Calculated properties

At the RPBE level, a germanium dangling bond with two Si back-bonds and one Ge back-bond near the SiO₂/Si₀.₂₅Ge₀.₇₅(001) interface, Si₀.₂₅Ge₀.₇₅ relaxed (0.9 Å into the Si0.25Ge0.75 from interface 1, total charge 0, reaction: Ge• + HCl → Ge-Cl + H) (remark: one path at one site in one model; not checked against measurements) shows a total-energy change from separated reactants to separated products of 1.63 eV.